First-principles data

- clean Ir(111) surface, surface Ir atom (bonded to 9 Ir, and to Si of the adsorbate; 0.1 Å above the adsorbate-free surface's top heavy atom) beside intact adsorbed SiBr4, at a coverage of 0.98/nm²: r²SCAN+rVV10 (remark: at best metastable, as a reacted form is lower) Ir-Ir bond length (min) 2.72 Å, largest bond length d(Ir–Ir) 2.75 Å, substrate–adsorbate bond distance d(Ir–Si) 2.34 Å